With r²SCAN+rVV10, we obtain for a surface O atom (bonded to 4 Mg, and to Si of the adsorbate; 0.3 Å above the adsorbate-free surface's top heavy atom) beside intact adsorbed SiH2I2 on bare MgO(100) surface (surface concentration Γ = 0.71 nm⁻²) a length of the shortest oxygen–magnesium bond of 2.23 angstrom, a largest bonded O–Mg distance of 2.27 angstrom and an O–Si(ads) bond length of 1.69 angstrom.